Calculated properties

formula  space group  case  theory  remark  result
α-quartz silicon dioxide  P3221, no. 154  sodium–aluminum complex (Na_{i}–Al_{Si}), charge 0, C1 symmetry  RPBE at r2SCAN's lattice  -  ⟨d(Al–O)⟩ over 4 O neighbors of the defect Al 1.751 angstrom
bare Ru(0001)  -  reaction Ru(tmm)(CO)3 → Ru(tmm)(CO)2* + CO* (Ru(tmm)(CO)3 = tricarbonyl(trimethylenemethane)ruthenium) at a full inhibitor layer of butylamine (bound by BuNH2 → C4H10N* + ½ H2; 2.5 per nm²), less one molecule per cell,, 1.57 nm² cell  r2SCAN+rVV10  -  reacting Ru-C distance at the transition state (shorter of two) 1.87 angstrom; larger reactive Ru-C separation at the transition state 2.90 angstrom; reacting Ru-Ru distance at the TS 2.97 angstrom
atomic S adsorbed on amorphous HfO2 with 6.7 OH per nm²  -  coverage 0.84 per nm²  rev-vdW-DF2//r2SCAN+rVV10  not checked against measurements; one small patch, and a learned potential made the glass; a bond of the surface opens  E_ads (negative for stable adsorption) -2.26 eV
a-InGaZnO4 model prepared by cooling at 3 K/ps  -  O atom (bonded to 1 In, 1 Ga and 1 Zn at 1.82 to 2.10 Å), defect-free, quenched sample 5  r2SCAN with semicore states  such values missed their lab check; a learned potential made the glass  C_Q(¹⁷O) 3.57 MHz